{"compound": "CaAl2O(BO3)2", "space_group": "R32, No. 155", "method": "r2SCAN+rVV10", "formation energy from the elements [eV atom⁻¹]": -3.08}
{"compound": "Pr2Ir3Ge5", "space_group": "Ibam, No. 72", "system": "spin polarization neglected", "method": "r2SCAN", "formation energy from the elements [eV atom⁻¹]": -0.81}